rhombohedral MgHgTe2(11-20) [R3m], thickness t = 4.6 Å
functional: PBEsol
electron affinity: 3.52 eV

trigonal TaNbVN3 [P3m1], neutral vanadium-on-tantalum antisite defect, vs. pure elements, 24 atoms/cell
functional: PET-OMat-S (machine-learned potential)
defect formation energy: 0.04 eV